With non-spin-polarized r2SCAN+rVV10//rev-vdW-DF2, we obtain for splitting of SiClF2* into SiF2* and Cl* on the Mo5Si3(110) facet (remark: the same calculation in rev-vdW-DF2 missed its lab check; these minima needn't be the lowest) a forward activation energy from the local minimum immediately preceding the transition state of 0.371 eV and a reverse barrier from the local minimum just after the transition state of 0.328 eV.
With non-spin-polarized r2SCAN+rVV10//rev-vdW-DF2, we obtain for CHC(O)CC(CH)O* → CHC(O)CCO* + CH* on Ir(100) (remark: the same calculation in rev-vdW-DF2 missed its lab check; these minima needn't be the lowest) a forward activation energy from the local minimum immediately preceding the transition state of 0.827 eV and a reverse barrier from the local minimum just after the transition state of 1.051 eV.
With non-spin-polarized r2SCAN+rVV10//rev-vdW-DF2, we obtain for the reaction Al(N(CH3)2)2* → Al(N(CH3)2)* + N(CH3)2* on RuAl(110) (remark: the same calculation in rev-vdW-DF2 missed its lab check; these minima needn't be the lowest) a forward activation energy from the local minimum immediately preceding the transition state of 0.248 eV and a reverse barrier from the local minimum just after the transition state of 0.402 eV.